Computed values

[r2SCAN+rVV10] initially bare GaN(10-10), after replacing 2 N by 3 O at 1.0 places per nm², 0.99 nm² cell: change in the vacuum level from the unmodified surface, with potentials aligned deep in the slab = 0.48 eV
[HSE06//r2SCAN+rVV10] bare buckled-dimer Ge(100), p(2×2) cell, following nitrogen adsorption to 6.3 × 10¹⁴ cm⁻², 1.28 nm² cell (remark: a rebuilt layer, which a real surface needn't reach; r2SCAN+rVV10 missed its lab check on level shifts): change in the vacuum level from the unmodified surface, with potentials aligned deep in the slab = 0.08 eV
[HSE06//r2SCAN+rVV10] clean (110) surface of rutile-phase SnO2 following HF adsorption to a coverage of 0.8 molecules/nm², 1.29 nm² cell (remark: sensitive to the slab's thickness): change in the vacuum level from the unmodified surface, with potentials aligned deep in the slab = 0.03 eV